DFT results

S on the N site (S_{N}) in wurtzite AlN (charge 0, spin 1/2, about Cs symmetry, nucleus: Al with 4 N at 1.90 to 1.93 Å, 2.66 Å from the atom with the most spin, mean of 2 alike) was studied in PBEsol on HSE06 geometries (remark: the isotropic part lacks core polarization), where its isotropic component of the aluminum-27 hyperfine interaction equals 21.0 MHz and its axial part b of the aluminum-27 hyperfine interaction (A∥ = A_iso + 2b) equals 7.51 MHz.
Within DD-PBE0 on HSE06 geometries, Cr on the Al site (Cr_{Al}) in α-Al₂O₃ (R-3c) (charge -1, spin 2, about C1 symmetry, nucleus: Al with 6 O at 1.85 to 1.99 Å, 3.47 Å from the atom with the most spin) (remark: the isotropic part lacks core polarization) is found to have an isotropic component of the aluminum-27 hyperfine interaction of 2.51 MHz and an axial part b of the aluminum-27 hyperfine interaction (A∥ = A_iso + 2b) of 0.57 MHz.